formula; system; theory; computed largest E_g near the Fermi energy [eV]; computed electronic gap between occupied and empty levels [eV]
CuAu-I Ga0.5Al0.5As; P_As, 1 of 16 replaced; LDA; 0.961; 0.961